Calculated properties

We ran DFT (PBEsol) on HfZrCoSi2 in C2/m and found that its energy of formation is -0.96 eV per atom. We ran DFT (r2SCAN) on Co2NiAg in P4mm (remark: doubtful: it includes the strain energy of another functional's geometry) and found that its energy of formation is 0.20 eV per atom.